Calculated properties

amorphous Al₂O₃ layer on the ZnO(112̄0) substrate, model's 64 Zn atoms bonded to four O in the ZnO in a stack | PBEsol on HSE06 geometries (remark: atoms' shifts narrowly missed their lab check; one small model of the interface) | site-averaged Zn 2p XPS binding energy shift from the mean peak position inside the ZnO (initial-state approximation) 0.07 eV | minimum initial-state Zn 2p core-level shift relative to the mean line inside the ZnO -0.27 eV | highest initial-state contribution to the Zn 2p XPS shift from the mean line inside the ZnO 0.59 eV
gas-phase reaction ScBr₃ + HI → ScBr₂I + HBr | collision-limit rate theory on r2SCAN-D4//ωB97X-D3(BJ) (remark: the same calculation in ωB97M-V missed its lab check on rates; no saddle was found, and the real rate may be far lower) | common logarithm of an upper bound on the second-order rate coefficient in cm³ molecule⁻¹ s⁻¹ at 100 °C in the infinite-pressure limit -10.8 | common logarithm of an upper bound on the second-order rate coefficient in cm³ molecule⁻¹ s⁻¹ at 200 °C in the infinite-pressure limit -10.5 | common logarithm of an upper bound on the second-order rate coefficient in cm³ molecule⁻¹ s⁻¹ at 300 °C in the infinite-pressure limit -10.2 | common logarithm of an upper bound on the second-order rate coefficient in cm³ molecule⁻¹ s⁻¹ at 400 °C in the infinite-pressure limit -10.1
HfO₂ in the tetragonal P42/nmc structure with La replacing 3.12% of the cations and F replacing 1.56% of the anions, stress-free, one quasi-random Hf31LaO63F cell | DFT (LDA) (remark: the same calculation in r2SCAN+rVV10 missed its lab check) | E − E_Pca2_1 61.1 meV per formula unit
wurtzite ZnO (P63mc), interstitial O, charge +1, C1 symmetry, atom: the defect's O, with 1 O and 2 Zn as neighbours | DFT-r2SCAN (remark: a nearby empty level may soften the modes too much) | on-site IFC along the stiffest principal axis (rest of the lattice fixed) 31.6 eV/Å² | self-force constant along the middle principal axis with the rest of the lattice frozen 11.0 eV/Å² | smallest eigenvalue of the on-site force-constant matrix with all other atoms held fixed 1.43 eV/Å²
β-Si3N4 (P63/m), Hf on Si's site next to Si on N's site, charge +3, Cs symmetry, local vibrational mode: the 2nd highest of 3 found about its light atoms, mostly of atoms other than the defect's Si, in a phonon gap | RPBE at r2SCAN's lattice (remark: its lab check passed, but had no case like this; further local modes may be missing; may lie within the host's longitudinal optical band) | harmonic frequency 765 1/cm
antipolar orthorhombic Pbca Hf₀.₅Zr₀.₅O₂, clamped to the polar phase's (111) plane at +2% biaxial strain, in its own lowest orientation, one quasi-random Hf16Zr16O64 cell | DFT-PBEsol (remark: not checked against measurements) | film energy relative to the polar orthorhombic phase (Pca2_1) film -4.2 meV per formula unit
α-cristobalite SiO2(101) with 4.9 single silanols per nm², band of the symmetric Si-H stretch of SiH2 bonded to I and O (one mode per cell) at the reacting site before the step O-SiH2I* + H2O → O-SiH2(OH)* + HI (earlier: SiH2I2 binds at O-H and loses I as HI), 1.6 nm² cell | DFT-PBEsol (remark: not checked against measurements; rough, from few k-points) | I_IR per cell (in-plane, x + y) 50 km/mol
gas-phase reaction PHCl2 → PCl2 + H | r2SCAN-D4//PBE0-D3(BJ) | BDE at 298 K 287.1 kJ/mol
hydroxylated monoclinic HfO2(-111), with 2.3 terminal OH and 2.3 bridging OH per nm², after adsorbing 0.8 HF per nm², 1.31 nm² cell | RPBE//r2SCAN+rVV10 | shift of the vacuum level from the unmodified surface, relative to the potential deep in the slab 0.00 eV
thermal ALD growth of NiAl on aluminum/nickel-terminated NiAl(110) from the nickel amidinate Ni(Me-amd)2 followed by AlH(CH₃)₂, doses: 10 Pa for 2 s then 100 Pa for 10 s, with 5 s purges, Me-amd: N,N'-dimethylacetamidinate | a mean-field microkinetic model on RPBE//rev-vdW-DF2 (worse than guessing on published processes) (remark: this model missed its lab check; growth from the precursor alone may be false; the precursor already loosens a ligand as it lands; the model has no sink for the precursor's carbon, so any that stays limits growth; saturation is unsure, as dense layers rebuild the surface; unlimited, CVD-like growth from an endless supply of gas, off the film's composition, with solid C favoured; not yet steady) | net number of Al atoms deposited per unit area per cycle at 200 °C 0.00 atoms/nm² | net number of Ni atoms deposited per unit area per cycle at 200 °C 0.69 atoms/nm²
L12 TiRh₃, r2SCAN structure | DFT-HSE06 | ρλ at constant λ 7.84 ×10⁻¹⁶ Ω m²
gaseous IrF4, name: iridium tetrafluoride | ωB97M-V//ωB97X-D3(BJ) | GS spin multiplicity 4
amorphous In-Ga-Zn oxide (In:Ga:Zn = 2:1:3), In atom (bonded to 4 O; to 5 O without the defect; 2.53 Å from the defect) at an O vacancy holding two H (charge +2; as one H on metal and a hydroxyl; the missing O was bonded to 1 In and 3 Zn; nearest metals Zn at 1.7 Å, Zn at 2.2 Å, Zn at 2.2 Å, In at 2.5 Å and Zn at 3.0 Å) | HSE06 on r2SCAN geometries (remark: such values missed their lab check, which had only other elements; a learned potential made the glass) | QCC C_Q for In-115 458 MHz
O dangling bond (backed by one Si) with added H near the interface of SiO2 on Si(001) (model 4), 7.4 Å into the amorphous SiO2 from interface 1 | DFT-HSE06 (remark: one site in one model; a lower structure may be missing; this method missed its lab check) | binding energy (positive if bound) relative to interstitial H 4.5 Å into the amorphous SiO2 (Fermi level at the VBM of Si) 3.67 eV | binding energy (positive if bound) relative to interstitial H 4.5 Å into the amorphous SiO2 (Fermi level at mid-gap of Si) 3.68 eV | binding energy (positive if bound) relative to interstitial H 4.5 Å into the amorphous SiO2 (Fermi level at the CBM of Si) 3.68 eV
the reaction Pt(cyclo[CCHCHCHCH])(CH3)3* → Pt(CH3)3* + cyclo[CCHCHCHCH]* on Si-terminated PtSi(011) (axes b < a < c) | harmonic transition-state theory on rev-vdW-DF2 (remark: this method missed its lab check on barriers) | log₁₀ of the forward rate constant k_f (s⁻¹) at 200 °C 5.9 | log₁₀ of the forward rate constant k_f (s⁻¹) at 300 °C 7.3 | log₁₀ of the forward rate constant k_f (s⁻¹) at 400 °C 8.3 | log₁₀(k_−1/s⁻¹), reverse step, per site with θ = 1 for each reacting adsorbate, T = 300 °C 1.2
the gas-phase dissociation SiMe2(OiPr) → SiMe2 + OiPr | ωB97M-V//ωB97X-D3(BJ) (remark: not checked against measurements) | bond cleavage energy at 0 K 3.68 eV